Task: estimate the optB88-vdW result for HfTiN2 in P6_3/mmc.
Answer: DOS near E_F (about ±0.2 eV) 0.060 states/eV per atom

Task: estimate the HSE06 result for a neutral sulfur self-interstitial (S_i) in Cd5ZnSTe5 in Pmm2 (supercell size: 24 atoms, reference: pure elements).
Answer: E_f 1.04 eV